First-principles data

| compound | space group | case | experiment | theory | remark | result |
|---|---|---|---|---|---|---|
| Ca1 Sc2 Se4 | P2/m, no. 10 | - | - | r2SCAN+rVV10 | - | theoretical minimum direct band gap 1.01 eV |
| Ru2 Si2 Sr1 | I4/mmm, no. 139 | (001) face | - | r2SCAN | - | surface energy σ 1.1 J m-2 |
| Ca1 O6 Te1 Ti1 | Pna21, no. 33 | - | - | r2SCAN | - | formation enthalpy -2.4 eV per atom |
| Bi2In3OF13 | P-1 | - | - | r2SCAN+rVV10 | - | cell volume per atom 13 Å³ per atom |
| Ta3VNi2 | Fmm2 | - | - | r2SCAN | - | bulk modulus B 206 GPa |
| CuNi2Se6 | Pbca | (001) surface, slab: large | - | RPBE | - | E_ads(H) from RPBE 0.36 eV; RPBE adsorption energy of CO -0.42 eV; RPBE-calculated ΔE_ads(H) − ΔE_ads(CO) 0.78 eV |
| H9 N5 O17 | P63, no. 173 | - | - | r2SCAN+rVV10 | - | formation enthalpy -0.6 eV per atom |
| GdCu6AlSb6F42 | P-1 | - | - | r2SCAN | the magnetic order is undecided | maximum local magnetic moment 6.81 μ_B; magnetization 0.00 T; magnitude of the spin polarisation of the Fermi-level density of states 0.00 % |
| CsAgHfS3 | P21/m | elements: metals | - | HSE06 | - | lowest antisite pair formation energy 1.32 eV |
| Bi10Ge4O23 | P1 | element: O, temperature: 1200, vacancies: 2 | - | PET-MAD corrected by r2SCAN, by classical dynamics | - | log₁₀ of the oxygen self-diffusion coefficient (or its upper limit) from molecular dynamics with a DFT-corrected interatomic potential at 1200 K with 2% of O sites vacant -6.38 cm²/s; logarithm of the oxygen ion conductivity (or its upper limit) at 1200 K with 2% vacancies on the oxygen sublattice -0.88 log₁₀ of S/cm; activation energy for O diffusion with 2% O vacancies from MD with a DFT-corrected potential 0.63 eV |
| Ba1 Na1 O6 Sn1 Ta1 | F-43m, no. 216 | (211) face | - | r2SCAN | - | surface energy σ 1.5 J m-2 |
| Be1 S1 | Pc, no. 7 | - | Be1 S1 (ZnS type, F-43m): density 2.36 g/cm³; Be1 S1 (zincblende, F-43m): cohesive energy 200.8 kcal/mol | r2SCAN | - | density 2.23 g/cm³; cohesive energy (E_coh) 4.52 eV per atom |
| Cd2 Mg1 Te3 | Cc, no. 9 | - | - | r2SCAN+rVV10 | - | bulk modulus B 41 GPa |
| Zn2SiO4 | I-42d | (110) surface | - | r2SCAN | - | valence band maximum below the vacuum level 7.9 eV |
| RbKNa2Bi2Si2O7(CO3)2 | P1 | - | - | r2SCAN+rVV10 | - | energy separation to the next conduction band at the CBM 0.45 eV; smallest separation ΔE_min to the next band for near-edge hole states 0.01 eV; hole effective mass in the lightest direction 4.25 m_e; magnitude of the exchange splitting of the valence band edge 0.00 eV; VB1–VB2 splitting at the VBM 0.29 eV |
| In1 Nd2 Ni1 | Cmcm, no. 63 | (111) face, treated as non-magnetic | - | PBEsol | - | workfunction 3.4 eV |
| CuPSe | Pbcn | - | - | r2SCAN | - | density 4.97 g/cm³; decomposition energy (negative if stable) -11 meV/atom; cohesive energy (E_coh) 3.48 eV per atom |
| Gd1 Li1 O4 Si1 | Pnma, no. 62 | compare: structure | - | RPBE | - | volume V from the Hammer–Hansen–Nørskov functional (RPBE) 13.08 Å³ per atom; energy of formation E_f at the RPBE level -2.814 eV per atom; maximum local magnetic moment (RPBE) 6.80 μ_B |
| F1 O5 P1 W1 | P-1, no. 2 | - | - | HSE06+D3 | - | cell volume per atom 13 Å³ per atom |
| Ag3NbS4 | Pmn21 | - | - | HSE06 | - | theoretical minimum direct band gap 2.28 eV; theoretical E_gap with SO coupling 2.02 eV |
| Cu9 Pb2 Sn8 | P-3m1, no. 164 | - | - | r2SCAN | - | cell volume per atom 20 Å³ per atom |
| As2 Mg1 O10 Sn1 Ti1 | P-1, no. 2 | - | - | r2SCAN+rVV10, averaged at 300 K | - | average hole effective mass 18.87 m_e |
| ReSi3P3 | Pm | - | - | r2SCAN | - | cell volume per atom 19 Å³ per atom |
| CuMgTe2Se2O10 | P-1 | - | - | r2SCAN+U+rVV10 | - | modulus of rigidity (G) 26 GPa; Young's modulus (Y) 65 GPa |
| Cs1 Na1 S3 U1 | Cmcm, no. 63 | - | - | r2SCAN+rVV10 | - | formation enthalpy -1.6 eV per atom |
| 2H-GaS | - | - | formation enthalpy -209.3 kJ/mol (298 K) | optB86b-vdW | - | formation enthalpy -0.7 eV per atom |
| FeAsO4·H2O | C2/c, no. 15 | - | - | r2SCAN+U | - | maximum local magnetic moment 3.98 μ_B; magnetization 0.00 T; energy of the lowest non-ferromagnetic order relative to the ferromagnetic state -19 meV per magnetic atom |
| O36 Pb18 Ti5 W1 | Cm, no. 8 | - | - | r2SCAN+rVV10 | the magnetic order is undecided | maximum local magnetic moment 0.16 μ_B; magnetization 0.00 T; energy of the lowest non-ferromagnetic order relative to the ferromagnetic state 0.0 meV per magnetic atom |
| Bi2 Cu3 La1 O3 Se3 | Pmmn, no. 59 | H(i) defect | - | r2SCAN, against HSE06's band edges | - | donor level below the CBM 0.72 eV; acceptor charge transition level referenced to the VBM 1.09 eV; deepest defect energy level (above the VBM or below the CBM, whichever is closer) 0.72 eV; formation energy of H_i⁺ at the VBM 0.84 eV |
| Lu1 Te3 | P-1, no. 2 | - | - | r2SCAN+D4 | - | cell volume per atom 34 Å³ per atom |
| NaInSi2O6 pyroxene | - | - | density 4.13 g/cm³ (pyroxene, calculated from X-ray cell) | HSE06 | - | theoretical minimum direct band gap 5.70 eV; density 4.11 g/cm³; decomposition energy (negative if stable) -13 meV/atom |
| C1 Hf1 O2 Sc2 | P63/mmc, no. 194 | (20-21) face | - | LDA | - | surface energy σ 1.9 J m-2 |